DFT results

With HSE03, we obtain for ZrPt2Ga (P63/mmc) a theoretical band-gap energy of 0.00 eV.